First-principles data

Q: What does DD-r2SCAN give for the S(N)–Ti(Al) pair in AlN (most stable configuration of each charge state) (remark: not checked against measurements)?
A: The relaxation volume (charge state +1, electron reservoir at the VBM) is 16.0 Å^3, the relaxation volume for q = +1, EF at the CBM is 23.0 Å^3, the strain derivative of the defect formation energy, dE_f/dε, for biaxial tension in the (001) plane, q = +1, EF at the VBM is -308 meV/%, the dE_f/dε for uniaxial stress ∥ [100] (ε > 0 in tension, q = +1, EF = E_VBM, min. over orientations) is -115 meV/% and the strain coefficient of the formation energy (tension positive) for uniaxial loading along [100] with free lateral relaxation, most positive over orientations, charge +1, Fermi level at EV is -98 meV/%.

Q: What does HSE06 hybrid DFT give for the Si(Hf)–Ti(Hf) pair in hafnon (HfSiO4) (most stable configuration of each charge state) (remark: not checked against measurements)?
A: The relaxation volume in charge state 0 is -14.5 Å^3, the slope of the defect formation energy versus biaxial strain in the (001) plane (tensile positive) for charge state 0 is 455 meV/%, the dE_f/dε for uniaxial stress ∥ [100] (ε > 0 in tension, q = 0, min. over orientations) is 176 meV/% and the dE_f/dε for uniaxial stress ∥ [100] (ε > 0 in tension, q = 0, max. over orientations) is 256 meV/%.